When an O atom (bonded to 1 In and 2 Ga; 2.64 Å from the defect) at an O vacancy holding two H (charge +2; as one H on metal and a hydroxyl; the missing O was bonded to 2 In, 1 Ga and 1 Zn; nearest metals Ga at 1.9 Å, In at 2.2 Å, In at 2.6 Å, Zn at 2.6 Å and Zn at 3.5 Å) in amorphous InGaZnO4 of low density (4.75 g/cm³) is calculated with LAK on r2SCAN geometries (remark: such values missed their lab check; a learned potential made the glass), the electric quadrupole coupling constant C_Q of the O-17 nucleus is -4.50 MHz. When an O atom (bonded to 1 In, 1 Ga and 1 Zn at 1.84 to 2.10 Å) in non-crystalline In–Ga–Zn oxide with [In]:[Ga]:[Zn] = 1:2:1 (quenched structure 3, no defects) is calculated with LAK on r2SCAN geometries (remark: such values missed their lab check; a learned potential made the glass), the electric quadrupole coupling constant C_Q of the O-17 nucleus is 5.11 MHz.